Simulation summary

SevenNet-0 (machine-learned potential) gives orthorhombic BaCa2Ti3O9 [Cmmm, no. 65] a lowest Γ-point phonon frequency excluding acoustic modes (imaginary reported as negative) of -161.3 1/cm.